DFT results

The reaction [C2H6N]* + MoO2Cl2 → Cl* + [C2H6N]MoO2Cl at a full inhibitor layer of (dimethylamino)trimethylsilane (bound by SiMe3(NMe2) + F* → C2H6N* + SiC3H9F; 2.5 per nm²) on a-HfO$_{2}$ (F coverage: 6.7 nm⁻²) (1.19 nm² cell, gas at 10 Pa) was studied in transition-state theory on ωB97M-V//r2SCAN+rVV10 (remark: not checked against measurements; from a constrained structure, not a true saddle; one patch of a glass that a learned potential made; the slab has a lower form; with estimated vibrations), where its Arrhenius activation energy of the reaction from the adsorbed state (400 °C) equals 1.20 eV, its log10 of the rate constant of the reaction from the adsorbed state in s⁻¹ (400 °C) equals 4.2, its log10 of the reverse rate constant in s⁻¹ (400 °C) equals 11.5 and its log10 of the reaction probability per collision (400 °C) equals -4.8.